First-principles data

| Compound | Space group | Functional | Computed band gap [eV] |
|---|---|---|---|
| tetragonal Zr$_4$GaSi | I422, tetragonal | HSE06 | 0.00 |
| monoclinic PbHf$_3$O$_7$ | P2$_1$/m, monoclinic | LAK | 3.62 |